low-density amorphous InGaZnO4 (5.53 g/cm³), O atom (bonded to 2 Ga and 1 Zn; 2.84 Å from the defect) at an O vacancy holding one H (charge +1; as H on metal; the missing O was bonded to 3 In and 1 Ga; nearest metals Ga at 1.9 Å, In at 2.3 Å, In at 2.4 Å, In at 2.5 Å and In at 3.0 Å)
functional: HSE06 on r2SCAN geometries
remark: such values missed their lab check; a learned potential made the glass
electric quadrupole coupling constant C_Q of the O-17 nucleus: 5.00 MHz